DFT results

Crystal & Functional & Remark & Schottky barrier to the conduction band [eV] & Schottky barrier to the valence band [eV] \\
\hline
HfSi/Si(111) interface, with Bi segregated at the interface & r2SCAN with HSE06 band edges & this method failed its lab check & 0.04 & 1.08 \\